Calculated properties

According to optB88-vdW, AlInGa₄P₂As₄ [C222] has a mixing enthalpy with respect to I4̄m2 InGa₂PAs₂ and I4̄m2 AlGa₂PAs₂ of 0.721 meV atom⁻¹.